First-principles data

At the rev-vdW-DF2 level, WMoO6 (space group Pm) shows a total energy with respect to the P21/m configuration with 0% unlike-atom pairs of -1.558 meV per atom.